hydroxylated monoclinic ZrO2(-111) surface (4.5 bridging OH/nm²), C atom (in CH3O3S; bonded to 3 H and S) of reacted MeSO3H (split into CH3O3S (on Zr) and H (on O)), surface coverage 0.75 nm⁻² by HSE06 ΔSCF on r²SCAN+rVV10 geometries (remark: not checked against measurements; other products may be lower) => C 1s core-level shift relative to C bonded to 3 H and S in gas-phase MeSO3H -1.00 eV
Si2N2O (space group Cmc21), copper substituting for silicon (Cu_Si), charge -1, spin 1, about C1 symmetry, nucleus: N with 2 Si at 1.69 Å and 1 Cu at 1.89 Å, 1.89 Å from the atom with the most spin by r²SCAN on HSE06 geometries (remark: in a test radical the isotropic part was over 25% off the all-electron value) => isotropic part of the nitrogen-14 hyperfine tensor 23.8 MHz, axial part b of the ¹⁴N hyperfine interaction (A∥ = a_iso + 2b) 5.98 MHz
bulk NiO (space group Fm-3m), etch reaction NiO(s) + 2 CH3OH(g) → Ni(OCH3)2(g) + H2O(g) by r²SCAN+rVV10 => overall reaction energy per removed atom 2.51 eV
RhBe (space group Pm-3m) by RPBE + Boltzmann transport (remark: the same calculation in r2SCAN missed its lab check) => intrinsic (phonon-limited) resistivity ρ at 295 K 6.61 micro-ohm cm, intrinsic (phonon-limited) resistivity ρ at 373 K 8.55 micro-ohm cm, intrinsic (phonon-limited) resistivity ρ at 673 K 15.1 micro-ohm cm
gaseous AlMe(NHMe), name: methyl(methylamido)aluminium by binary-encounter-Bethe (BEB) theory on Hartree-Fock orbitals with an ωB97M-V threshold (remark: not checked against measurements) => Maxwellian-averaged ionization rate coefficient at an electron temperature of 2 eV 8.6e-16 m³/s, Maxwellian-averaged ionization rate coefficient at an electron temperature of 3 eV 4.5e-15 m³/s, Maxwellian-averaged ionization rate coefficient at an electron temperature of 5 eV 2.2e-14 m³/s, Maxwellian-averaged ionization rate coefficient at an electron temperature of 10 eV 9.3e-14 m³/s
Au (space group Fm-3m), 1/2⟨110⟩ 60-degree dislocation, Burgers vector b = 1/2⟨110⟩, line direction ξ = ⟨110⟩, glide on (111), dipole supercell, d_core–core = 22 Å by DFT-PBEsol (remark: not checked against measurements) => E_core + E_el per unit length of dislocation 0.326 eV/Å, ΔV/L of the dislocation 2.8 Å³/Å
Al at the coincidence interface of Ru(0001) with bcc Ta(110), one solute per 0.76 nm² of interface, lattice-matched at 6:5 surface cells with a 19.5° twist, mismatch strain of 0.2% and -1.8% taken up by Ta by RPBE (remark: not checked against measurements; an idealized interface, with no sites tried inside the Ta) => minimum segregation energy over all sites, relative to a substitutional site in bulk Ru (negative if bound) -0.27 eV
solid Ga(tBu)3, molecular lattice, sp. gr. P21/c, primitive-cell Z = 8, hypothetical packing borrowed from the Al congener, ordered version of a disordered structure by r²SCAN+rVV10//rev-vdW-DF2 (remark: the same calculation in rev-vdW-DF2 missed its lab check on differences between like compounds) => vibrationless sublimation energy Δ_subE at 0 K 94.0 kJ/mol, sublimation enthalpy at 298 K, estimated as the static lattice energy magnitude minus 2RT 89.0 kJ/mol
clean AlN(10-10), reaction Ga (adatom) + Al (top layer) → Ga (top layer) + Al (adatom) (incorporation of an adatom), 1.23 nm² cell by HSE06-D3(BJ)//r²SCAN+rVV10 (remark: not checked against measurements) => incorporation energy, with negative values meaning that incorporation is favored 1.55 eV
amorphous In-Ga-Zn oxide (In:Ga:Zn = 2:1:2), In atom (bonded to 5 O; 3.99 Å from the defect) at an O vacancy (charge +2; the missing O was bonded to 3 In; nearest metals In at 2.2 Å, In at 2.9 Å, In at 3.0 Å, Zn at 3.1 Å and Ga at 3.6 Å) by DFT (r2SCAN) (remark: such values missed their lab check, which had only other elements; a learned potential made the glass) => ¹¹⁵In quadrupole coupling C_Q (eQV_zz/h) -333 MHz, electric field gradient asymmetry parameter 0.43
methylated amorphous SiO2 (a model of SiOCH), with 2.8 Si-CH3 and 1.4 OH per nm², carrying the product of O-H* + Ru(EtCp)2 → O-Ru(EtCp)* + EtCpH, reaction Ru(EtCp)* + H2 → RuH(EtCp)* + H* (with that H on an atom that held the fragment), A = 1.45 nm², P = 10 Pa by transition-state theory on optB88-vdW//r²SCAN+rVV10 (remark: not checked against measurements; one patch of a glass that a learned potential made; the precursor's own reaction is doubtful; the slab may have a lower form) => Arrhenius parameter E_a for the rate constant from the adsorbed state at 250 °C 0.96 eV, decadic logarithm of the rate coefficient in s⁻¹ for reaction out of the adsorbed state at 250 °C 3.9, base-10 logarithm of the per-site forward rate in s⁻¹ at 250 °C, assuming no reverse reaction -3.4
deprotonation of aqueous C4H5O4⁻ to give C4H4O4²⁻ and H⁺, ligand, in any protonation state: succinate by DLPNO-CCSD(T)/CBS//B3LYP-D4 plus ωB97M-V/SMD solvation with no outer waters and a literature proton hydration energy (remark: the same calculation in ωB97M-V/SMD missed its lab check; the method's mean absolute error on like measurements is 3.2 log units) => pKa value at 25 °C 10.3
amorphous In-Ga-Zn oxide (In:Ga:Zn = 4:2:3), Zn atom (bonded to 5 O; to 4 O without the defect; 3.96 Å from the defect) at an O vacancy holding one H (charge +1; as H on metal; the missing O was bonded to 1 In, 1 Ga and 1 Zn; nearest metals Ga at 1.9 Å, Zn at 2.3 Å, In at 2.6 Å, Zn at 3.0 Å and In at 3.5 Å) by LAK on r²SCAN geometries (remark: such values missed their lab check; a learned potential made the glass) => QCC C_Q for Zn-67 19.2 MHz
reaction Ta((CH3)3CN)* → Ta(CH3C(CH2)(CH3)N)* + H* on Si-terminated TaSi2(10-12) by RPBE//rev-vdW-DF2 (remark: this method puts whole depositions too far uphill) => surface reaction energy ΔE, each adsorbate in its own cell -0.02 eV
gas-phase dissociation LaCp3⁺ → LaCp2 + Cp⁺ by ωB97M-V//ωB97X-D3(BJ) (remark: not checked against measurements) => energy change on dissociation at 0 K 5.22 eV
reaction 2 Ru(C6H6)(chd)(g) + 3 SiH4(g) → Ru2Si3(s) + 2 C6H6(g) + 6 C2H2(g) + 8 H2(g), chd: 1,3-cyclohexadiene by CCSD(T) with measured sublimation enthalpies and rev-vdW-DF2's formation energy of the solid => Δ_rH(298 K) 6.98 eV
tetragonal BaTiO3 (space group P4mm), silicon substituting for barium (Si_Ba) by DFT (r2SCAN) (remark: the perfect host is probably unstable at 0 K) => Q_Bader(Si), q = +2 3.19 e, Q_Bader(Si), q = +1 2.51 e, Q_Bader(Si), q = 0 1.76 e
thermal ALD, film: NiAl, starting surface: NiAl(110), mixed Al/Ni termination, pulse sequence: Ni(CH2CHCH2)2, Al(CH3)2Cl, H2, doses: 10 Pa for 2 s then 100 Pa for 10 s then 100 Pa for 10 s, with 5 s purges by a mean-field microkinetic model on rev-vdW-DF2 (worse than guessing on published processes) (remark: this model missed its lab check; growth from the precursor alone may be false; the model has no sink for the precursor's carbon, so any that stays limits growth; no growth of NiAl, with solid C favoured; that may be false, as this functional puts deposition too far uphill; not yet steady) => net growth per cycle of aluminum at a deposition temperature of 100 °C 0.072 atoms/nm², net growth per cycle of nickel at a deposition temperature of 100 °C 0.10 atoms/nm²
amorphous SiO2 with one OH group to six Si (modelled as Si36O75H6), reaction Si-OH + H2 → Si-H + H2O of one molecule with one Si-OH bond, mean over 3 typical bonds by r²SCAN on r²SCAN+rVV10 geometries (remark: barely checked against measurements; the glass is a bond-switching model; probably about 0.2 eV too low, to judge by coupled cluster on molecules) => E(TS) − E(free molecule) − E(empty glass) 2.41 eV, activation barrier ΔE‡ referenced to the molecule's most stable precursor state at the bond 2.31 eV
Si(100)-(2×1), with one H on each dimer atom, etch step (*Si)2SiF2 + HF(g) + HF(g) → (*Si)SiF3 + *SiH + HF(g) (HF breaking the Si-Si back bond, with a second HF as the proton's relay; once the site has reacted with 1 HF), 1.18 nm² cell by rev-vdW-DF2//r²SCAN+rVV10 (remark: r2SCAN+rVV10 missed its lab check on barriers; other bonds change too) => activation energy E_a, referenced to the adsorbed state 1.48 eV, transition-state energy vs. reactants at infinite separation 0.88 eV, reverse barrier from the adsorbed products 2.19 eV
am-In2O3, In atom (bonded to 5 O; 3.90 Å from the defect) at an O vacancy (charge 0; the missing O was bonded to 3 In; nearest metals In at 1.9 Å, In at 2.4 Å, In at 3.1 Å, In at 3.7 Å and In at 3.8 Å) by LAK on r²SCAN geometries (remark: such values missed their lab check, which had only other elements; a learned potential made the glass; the structure isn't a minimum in HSE06; it may ionize in a larger cell; includes a lasting rearrangement of the glass) => ¹¹⁵In quadrupole coupling C_Q (eQV_zz/h) -224 MHz
a free-standing (001) film of 6 cation layers cut from polar orthorhombic (Pca21) Hf0.5Zr0.5O2, polar axis c, Hf and Zr in alternate planes, with 1 H2O taken up on each face per 26 Å² cell, faces named by its polarization as cut by r²SCAN on r²SCAN+rVV10 geometries (remark: not checked against measurements) => parent bulk phase energy with the monoclinic (P21/c) bulk set to zero 55.3 meV per cation
4H-SiC(0001), with one OH on each top Si atom, recoil ejection of OH from the surface, surface-normal impulse toward the vacuum on all of OH, linked to the slab by 1 O–Si bond, its O located 0.41 Å below the uppermost atom, 0.98 nm² cell at 0 K by RPBE on r²SCAN geometries (remark: not checked against measurements) => unrelaxed binding energy of OH (cost of removal as a neutral unit, all atoms fixed) 5.25 eV
zinc blende ZnS (space group F-43m), sulfur divacancy (V_S–V_S), lowest-energy structure taken separately for each charge by DD-r²SCAN (remark: not checked against measurements) => relaxation volume in charge state -2 with the Fermi level at the valence band maximum -43.1 Å³, relaxation volume of the defect with charge -2, electron chemical potential at the CBM -62.8 Å³, lowest (most negative or least positive) strain derivative of the formation energy among defect orientations, (001) biaxial tension, charge state -2, Fermi level at the valence band maximum 142 meV/%, upper bound over defect orientations of the formation energy change per unit tensile biaxial strain in the (001) plane, charge -2, Fermi level at VBM 219 meV/%, dE_f/dε for uniaxial stress ∥ [110] (ε > 0 in tension, q = -2, E_F = E_VBM, min. over orientations) 35 meV/%, strain coefficient of the formation energy (tension positive) for uniaxial loading along [110] with free lateral relaxation, most positive over orientations, charge -2, Fermi level at E_V 123 meV/%